According to DFT (r2SCAN), tetragonal Ag4Se4Si in I-4, #82 has an electronic permittivity by r2SCAN of 8.33.
At the DFT (r2SCAN) level, double perovskite CaO6Sr2W in P2_1/c, #14 shows an electronic permittivity by r2SCAN of 3.98.
According to DFT (r2SCAN), olivine-type Mg2SiS4 in Pnma has an electronic permittivity by r2SCAN of 4.61.
According to DFT (r2SCAN), tetragonal Ag2BeS4Si in I-4, #82 has an electronic permittivity by r2SCAN of 5.86.
According to DFT (r2SCAN), tetragonal BaGe2P2 in P4_2mc, #105 has an electronic permittivity by r2SCAN of 10.86.
At the DFT (r2SCAN) level, argyrodite Ag7PS6 shows an electronic permittivity by r2SCAN of 7.25.
At the DFT (r2SCAN) level, kesterite Cu2SiTe4Zn shows an electronic permittivity by r2SCAN of 11.01.
At the DFT (r2SCAN) level, trigonal GaLaO6Te in P-31c, #163 shows an electronic permittivity by r2SCAN of 3.66.
According to DFT (r2SCAN), monoclinic BaBiLuO6Sr in Pc, #7 has an electronic permittivity by r2SCAN of 4.51.
According to DFT (r2SCAN), rhombohedral CdGaSbTe in R3m, #160 has an electronic permittivity by r2SCAN of 12.17.
According to DFT (r2SCAN), PbBiO2Cl in Cmcm has an electronic permittivity by r2SCAN of 5.31.
According to DFT (r2SCAN), Be2SeS in P-4m2 has an electronic permittivity by r2SCAN of 5.27.
At the DFT (r2SCAN) level, Ca3TeO6 in P21/c shows an electronic permittivity by r2SCAN of 3.43.
According to DFT (r2SCAN), monoclinic Ca3P14Si8 in P2_1/c, #14 has an electronic permittivity by r2SCAN of 9.77.
At the DFT (r2SCAN) level, orthorhombic disilicon dinitride oxide in Cmc2_1, #36 shows an electronic permittivity by r2SCAN of 3.19.
At the DFT (r2SCAN) level, alumotantite (aluminum tantalate) shows an electronic permittivity by r2SCAN of 4.50.
At the DFT (r2SCAN) level, monoclinic BrF2Nd in P2_1/m, #11 shows an electronic permittivity by r2SCAN of 3.28.
According to DFT (r2SCAN), orthorhombic La2O4Zn in Pnma, #62 has an electronic permittivity by r2SCAN of 3.88.
According to DFT (r2SCAN), tetragonal Ca2Cl7Cs3 in I4/mmm, #139 has an electronic permittivity by r2SCAN of 2.57.
According to DFT (r2SCAN), orthorhombic Ag3Na5S4 in Pccm, #49 has an electronic permittivity by r2SCAN of 4.28.
According to DFT (r2SCAN), baddeleyite-type niobium oxynitride has an electronic permittivity by r2SCAN of 9.40.
According to DFT (r2SCAN), tetragonal double perovskite GaO6SbSr2 has an electronic permittivity by r2SCAN of 3.99.
At the DFT (r2SCAN) level, rhombohedral calcium hafnate in R-3, #148 shows an electronic permittivity by r2SCAN of 3.69.
At the DFT (r2SCAN) level, two-layer pseudowollastonite (CaSiO3) in C2/c shows an electronic permittivity by r2SCAN of 2.72.